First-principles data

1. fcc Al Σ11 (113)[11̄0] symmetric tilt grain boundary containing Zr solute, one solute atom per 0.93 nm²: r2SCAN (remark: not checked against measurements; may depend on the cell's size) free-surface segregation energy from a substitutional site in bulk Al (negative if bound) (solute left where the cleavage finds it) 0.80 eV